First-principles data

1. Zr6CCl14 (Cmce): r2SCAN electron density-of-states effective mass 3.9 m₀, effective density of states in the conduction band at 300 K 2e+20 per cm³, energy of the next conduction band above the lowest one 0.00 eV, hole effective mass 2.7 m₀, hole density-of-states effective mass 4.4 m₀, hole effective density of states (Nv) at 300 K 2.3e+20 per cm³
2. alpha-antimony tetroxide: r2SCAN average atomic basin volume of antimony from Bader analysis 13.2 Å³, average atomic basin volume of oxygen from Bader analysis 12.9 Å³